First-principles data

crystal, space group, system, theory, remark, result
K2PbSeTe (0 1 0) surface, P2_1/m, 13.5 Å thick, hybrid DFT (HSE06), -, mean distance to the nearest neighbour 2.964 Å; distance between the film's outermost nuclei 12.65 Å; shortest distance between two atoms 2.622 Å
Fe2O3 (ferric oxide), -, "thin (100)-oriented layer, t ≈ 10 Å, outermost Fe atoms replaced with V", DFT-PBEsol, -, magnetic moment 0.8 μB per atom
TaMo4Si3, C2/c, -, DFT (r2SCAN), -, lattice constant a 10.88 Å; lattice constant b 9.670 Å; lattice constant c 4.981 Å
NaLiS2, I-4m2, -, vdW-DF3-opt1, -, energy of mixing from LiS and NaS in the I4/mmm structure 57.93 meV/atom
La6NO5 (0 1 0) surface, C2/m, 16.3 Å thick, MACE-MPA-0 (machine-learned potential), -, surface energy 1.0 J/m²
Zr3NbC2N2, R-3m, "W_Nb center, substituted fraction x = 1/4", PBEsol+DMFT, -, largest lasting moment of a d shell in the paramagnet 0.037 μB; largest instantaneous moment of a d shell 1.654 μB
ScMnFe4, F-43m, "neutral Mn vacancy, 24-atom cell", r²SCAN+rVV10, -, density of states within about 0.4 eV of the Fermi level 0.846 states/eV per atom; spin polarisation near the Fermi level -55.48 %; net spin moment of the cell 48.43 μB; largest spin moment on one atom 3.767 μB
FeRh4 (1 0 1) surface, I4/mmm, 7.9 Å thick, hybrid DFT (HSE06), not the ground state, calculated band gap 0.0 eV
TiAl6, C2/m, -, DFT (r2SCAN), -, density of states within about 0.4 eV of the Fermi level 0.590 states/eV per atom
Ge4SSe3, Cmc2_1, "atomically thin sheet, thickness of 2 layers", HLE16, doubtful, electron affinity 4.3 eV
Hf2NiCu3Ga2, P3m1, "neutral Cu_Ga center (next to 6 Cu), calculated in a cell of 32 atoms", DFT (r2SCAN), -, density of states within about 0.4 eV of the Fermi level 0.444 states/eV per atom
Ba2PtInO6, Fm-3m, "neutral B_i center, calculated in a cell of 30 atoms", hybrid DFT (HSE06), -, density of states within about 0.4 eV of the Fermi level 0.000 states/eV per atom
TiMnRhGe, F-43m, -, DFT-PBEsol, -, Poisson's ratio (Hill average) 0.294; longitudinal speed of sound in a polycrystal 6.446 km/s; transverse speed of sound in a polycrystal 3.479 km/s; elastic Debye temperature 492.9 K
BaZnGa, P63/mmc, "(11-20) surface, 6.5 Å film", DFT-PBEsol, -, work function 3.0 eV
Sn2NiF6, P-3, -, SevenNet-0 (machine-learned potential), doubtful: it relaxed to a cell whose proportions differ from the given one's by over 8%, lowest optical phonon at the zone centre (negative if imaginary) 77.15 cm⁻¹
Ca3Ni2Sn4, C2/m, -, OFR2, -, density of states within about 0.4 eV of the Fermi level 0.534 states/eV per atom